| Crystal | Symmetry | Case | Method | Remark | Result | experiment |
|---|---|---|---|---|---|---|
| gamma-molybdenum monocarbide | - | +3% equibiaxial strain in (10-10), other strain components zero | LDA | - | N(E) within ~0.2 eV of E_F 0.224 states/eV per atom; average band velocity magnitude at E_F 5.272 10⁵ m/s; strain energy 52.53 meV/atom; mean in-plane stress σ_∥ (positive = tensile) 26.12 GPa | - |
| hexagonal cadmium(II) sulfide | P63mc | - | evGW@r2SCAN | - | calculated E_g^dir 2.326 eV | CdS (β, zincblende, F-43m): band gap = 2.5 eV |
| monoclinic SnSi4O9 | C2 | - | HSE06 | - | calculated E_g^dir 4.574 eV; reciprocal of the direction-averaged inverse hole effective mass 2.761 mₑ | - |
| tetragonal YZr2Ni2 | I4/mmm | fixed YTa2Ni2 cell | LDA | - | N(E) within ~0.2 eV of E_F 1.228 states/eV per atom | - |
| orthorhombic Mo3Ag2Cu3 | Amm2 | - | PBEsol | - | crystallographic density D_x 9.940 g cm⁻³; average nearest-neighbor distance 2.596 Å; a-axis length 4.329 Å; cell length b 5.458 Å; unit-cell edge length c 9.818 Å; mean distance between the silver site and the 12 closest atoms 2.762 Å | - |
| orthorhombic RbH2SeI | Pmma | - | r2SCAN+D3(BJ)-ATM | - | volume per atom 32.0 A^3/atom | - |
| tetragonal Sc2AuIn | P4/mmm | - | PBEsol | without LO-TO splitting | highest optical phonon frequency at Γ 230 cm^-1 | - |
| Zr3InN | Pm-3m | - | vdW-DF-cx | - | formation energy from the elements -1.06 eV/atom | - |